Calculated properties

| Formula | Symmetry | Functional | Remark | Result |
|---|---|---|---|---|
| tetragonal Ir$_{2}$Ta$_{2}$Sr | I4/mmm | r2SCAN | - | Ta–Ir nearest-neighbor distance 2.58 Å; Sr–Ir nearest-neighbor distance 3.44 Å |
| tetragonal SnAg$_{2}$LaGe | I4mm | r2SCAN | - | volume-normalized absorption cross section of a small nanosphere in water (400–700 nm) 15 μm²/μm³; volume-normalized absorption cross section of a small nanosphere in water (700–1350 nm) 6.9 μm²/μm³ |
| triclinic RhCoCa$_{3}$O$_{6}$ | P$\bar{1}$ | r²SCAN+U | - | second-order elastic constant C$_{11}$ 237 GPa; second-order elastic constant C$_{12}$ 85.0 GPa; second-order elastic constant C$_{13}$ 82.1 GPa; second-order elastic constant C$_{22}$ 184 GPa; second-order elastic constant C$_{23}$ 103 GPa; second-order elastic constant C$_{33}$ 183 GPa |
| Y2PtAuGa4 | Amm2 | r2SCAN | - | formation energy from the elements -0.88 eV/atom |
| orthorhombic Ac$_{2}$AgRbF$_{8}$ | Pmmm | r2SCAN | - | EFG V$_{zz}$ (Ac) 13.5 ×10²¹ V/m²; η$_{Q}$(Ac) 0.12 |
| rhombohedral AlIn$_{2}$Au$_{4}$Ca | R$\bar{3}$m | r2SCAN | - | gold 5d occupation number per atom 9.7; mean energy of the filled gold 5d states measured from the Fermi level -5.11 eV; indium 5s occupation number per atom 1.4; mean energy of the filled indium 5s states measured from the Fermi level -5.62 eV; indium 5p occupation number per atom 2.4; mean energy of the filled indium 5p states measured from the Fermi level -3.42 eV |
| Y3Ag3ZrSe8 | R-3m | r²SCAN+rVV10 | - | ⟨V$_{Bader}$⟩(Ag) 19.4 Å^3; ⟨V$_{Bader}$⟩(Y) 15.1 Å^3; ⟨V$_{Bader}$⟩(Zr) 13.6 Å^3; ⟨V$_{Bader}$⟩(Se) 31.9 Å^3 |
| orthorhombic AlZn$_{3}$Sr$_{4}$ | Pmm2 | r2SCAN | metallic, and in good metals electrons carry most of the heat | K/G 2.19; v$_{l}$ 3.46 km/s; transverse acoustic velocity 1.84 km/s; mean acoustic wave velocity 2.06 km/s; θ$_{D}$ 193 K; amorphous limit of the lattice thermal conductivity 0.40 W m-1 K-1 |